Calculated properties

* zinc-blende GaAs (space group F-43m), B on Ga's site next to a vacancy of Ga, charge -2, spin 1/2, about Cs symmetry, nucleus: As with 3 Ga at 2.42 to 2.45 Å, 3.78 Å from the atom with the most spin, mean of 2 alike: HSE06 hybrid DFT (remark: the isotropic part lacks core polarization; in a test radical the isotropic part was over 25% off the all-electron value) isotropic part of the ⁷⁵As hyperfine interaction 119 MHz, ⁷⁵As dipolar hyperfine coupling A_dip (A∥ = A_iso + 2A_dip) 11.5 MHz